Simulation summary

## C4Si (No. 166), neutral missing Si atom (v_Si), 70 atoms per supercell
PBE results
theoretical widest gap near the Fermi level: 1.034 eV
theoretical gap between filled and empty levels: 0.028 eV

## LiBr, (001)-oriented slab, ≈14 Å thick, Li → Ag substitution at the outermost Li sites
r²SCAN results
ionization energy: 5.03 eV

## Cd2PCl (No. 156), (11-20) face, 8.6 Å thick layer
PBEsol results
electron affinity: 4.46 eV

## Pt3PdSi4 (Pmc21)
PET-OMat-S (machine-learned potential) results
formation energy: -0.63 eV per atom

## Si2Sb3AsO14 (No. 143)
PBE+D2 results
remark: doubtful: it includes the strain energy of another functional's geometry
formation energy: -1.46 eV per atom

## Li7Sn2 (No. 65)
PBEsol results
density of states within about 0.4 eV of the Fermi level: 0.166 states/eV per atom

## CaAl2Si2-type BaCd2As2, (10-11) face, 3.5 Å thick layer
HSE06 results
ionization energy: 4.25 eV

## ordered TiSi0.5Ge0.5 (No. 10), (110) face, 6.8 Å thick layer
r²SCAN results
work function: 4.31 eV

## β-Co, (001) face, 15.7 Å thick layer
PBEsol results
theoretical band gap: 0.00 eV
experiment: bulk Co (A1, Fm-3m): band gap 0 eV (metallic, no gap)

## HfZrTaSe6 (No. 149)
PBE+D3(BJ) results
theoretical band gap: 0.00 eV

## RuFe2Co3 (P4/mmm)
PBEsol results
volume: 11.2 Å³ per atom

## ordered Sc0.5In0.5N (No. 166), (11-20) face, 6.6 Å thick layer
PBEsol results
remark: doubtful: it includes the strain energy of another functional's geometry
surface energy: 2.06 J/m²

## In2Al2GaAs4Sb (No. 8)
r²SCAN results
hole mass (harmonic mean over directions): 0.142 m_e
energy of mixing from In2Ga3As4Sb and In2Al3As4Sb in the Cm structure: 8.990 meV/atom

## CuPt-ordered Ga2AsSb (R3m), (11-20) surface, 8.3 Å film
PBE results
electron affinity: 3.73 eV

## In2Ga2AlAs5 (No. 160), (11-20) face, 4.1 Å thick layer
LDA results
electron affinity: 3.77 eV

## LaNi2P2 (No. 139)
r2SCAN+rVV10 results
density of states within about 0.2 eV of the Fermi level: 0.392 states/eV per atom

## Al (Fm-3m), Cd substituting for Al, 1 in 27
AM05 results
density of states within about 0.4 eV of the Fermi level: 0.384 states/eV per atom

## ZrTiGe2Si2 (F222), neutral Ge-on-Ti antisite, 36-atom cell, from the pure elements
PET-OMAD-S (machine-learned potential) results
formation energy: 3.26 eV

## RhCo, (001)-oriented slab, t_film ≈ 8 Å, surface ∥ parent {10-11}_hex, Ru replacing the outermost Co
LDA results
work function: 5.27 eV

## Ga4Te2SeS (No. 8), isolated sheet, 1 monolayer
PBE+D3(BJ) results
remark: doubtful
ionization energy: 5.59 eV

## YScInN3 (P3m1)
PBEsol results
lattice constant a: 3.322 Å
lattice constant c: 15.87 Å

## ordered NaBr0.5Cl0.5 (No. 123)
PBEsol results
volume: 24.0 Å³ per atom

## ordered Ga0.5Al0.5P (No. 156), neutral P-on-Al antisite defect (P_Al), 36 atoms per supercell
WC results
remark: doubtful
theoretical gap between filled and empty levels: 0.260 eV

## Al2O3 (No. 160), (11-20) face, 6.0 Å thick layer
LDA results
remark: doubtful: it includes the strain energy of another functional's geometry
surface energy: 1.81 J/m²
experiment: Al2O3 (phase not stated): mean surface energy 0.905 J/m² (polycrystal)